formula & symmetry & case & theory & remark & result \\
\hline
the aqueous equilibrium [Mo(H2O)6]³⁺ + C2H4O7P2⁴⁻ ⇌ [Mo(C2H5O7P2)(OH)(H2O)3]⁻ + 2 H2O & - & ligand, in any protonation state: 1-hydroxyethane-1,1-diphosphonate & LC-ωPBE-D3(BJ)/SMD//B3LYP-D4 with no outer waters & the same calculation in ωB97M-V/SMD missed its lab check; the method's mean absolute error on like measurements is 10.4 log units & log stability constant (log₁₀ K) at 25 °C 48.7 \\
C-type yttrium oxide & - & Bi-on-Y substitution, charge +1, spin 1/2, on the Y site with 6 O at a mean 2.28 Å, about S6 symmetry, nucleus: Bi with 6 O at 2.25 to 2.26 Å, part of the defect and with the most spin & PBEsol on HSE06 geometries & this charge is never the stable one; the isotropic part lacks core polarization & ²⁰⁹Bi isotropic hyperfine parameter a 22277 MHz; b for ²⁰⁹Bi (A∥ = a + 2b) 1.73 MHz \\
isolated slab with 5 metal-atom layers built from bulk P21/c Hf₀.₅Zr₀.₅O₂ in the (1̄11) orientation & - & alternating Hf/Zr layers, coverage of 5 H₂O per 44 Å² surface cell on each side & r2SCAN+rVV10 & not checked against measurements; some molecules are loosely bound and turn easily; sensitive to the arrangement of H & abs. face-to-face vacuum-level offset 0.19 eV; change in ionization potential relative to the bare film (from the bulk VBM, averaged over both surfaces) -1.46 eV \\
alpha-alumina & R3̄c & Ta in an interstitial position, charge 0, spin 1/2, about C1 symmetry, nucleus: Al with 5 O at 1.79 to 2.05 Å, 2.31 Å from the atom with the most spin & PBEsol on HSE06 geometries & - & ²⁷Al CQ -14.4 MHz; Voronoi spin population of the atom 0.011 electrons \\
amorphous phase of InGaZnO₄ (3 K/ps quench) & - & Ga atom (bonded to 4 O; 3.11 Å from the defect) at interstitial H (charge -1; as H on metal; nearest metals In at 1.8 Å, Zn at 2.5 Å, Ga at 2.9 Å, In at 3.1 Å and Ga at 3.1 Å) & HSE06 on r2SCAN geometries & such values missed their lab check; a learned potential made the glass; usually not the lowest form at this charge; includes a lasting rearrangement of the glass; the sign means little, as η is near 1 & nuclear quadrupole coupling constant C_Q of ⁷¹Ga -13.8 MHz \\
gas-phase ligand exchange Pt(CH₃)₂(cod) + SiH(CH₃)₃ ⟶ PtH(CH₃)(cod) + Si(CH₃)₄ & - & cod: 1,5-cyclooctadiene & transition-state theory with Eckart tunneling on ωB97M-V//ωB97X-D3(BJ) & not checked against measurements; part of the path wasn't followed, so the barrier may be higher & decadic logarithm of the fraction of reactive collisions in the infinite-pressure limit at 100 °C -17.5; decadic logarithm of the fraction of reactive collisions in the infinite-pressure limit at 200 °C -15.2; decadic logarithm of the fraction of reactive collisions in the infinite-pressure limit at 300 °C -13.8; decadic logarithm of the fraction of reactive collisions in the infinite-pressure limit at 400 °C -12.7 \\
amorphous In-Ga-Zn-O (In:Ga:Zn = 1:4:1) & - & O atom (bonded to 1 Ga and 2 Zn; 2.91 Å from the defect) at interstitial H (charge +1; as a hydroxyl; nearest metals Ga at 2.3 Å, Zn at 2.3 Å, Ga at 2.4 Å, Ga at 2.5 Å and In at 2.8 Å) & HSE06 on r2SCAN geometries & such values missed their lab check; a learned potential made the glass; the sign means little, as η is near 1 & nuclear quadrupole coupling constant C_Q of ¹⁷O -5.06 MHz \\
amorphous Al₂O₃ film on a monolayer of WSe₂ & - & O atom (bonded to 2 Al at 1.74 to 1.84 Å with an angle of 106°; 0.0 Å from the defect's centre; 1.4 Å into the amorphous Al2O3 from the interface) at an O dangling bond (backed by one Al) (charge -1; 1.4 Å into the amorphous Al2O3 from the interface) in a stack & HSE06 ΔSCF on HSE06+D3(BJ) geometries & atoms' shifts narrowly missed their lab check; one small model of the interface; includes a wider rearrangement of the stack; a bond of the stack has broken & ΔBE(O 1s) vs. the interior mean of defect-free amorphous Al₂O₃ -2.29 eV \\